Computed values

1. ZnCdP8 (P-1): PET-MAD-S 1.6 (machine-learned potential) (remark: without LO-TO splitting) top zone-centre optical mode 462 cm⁻¹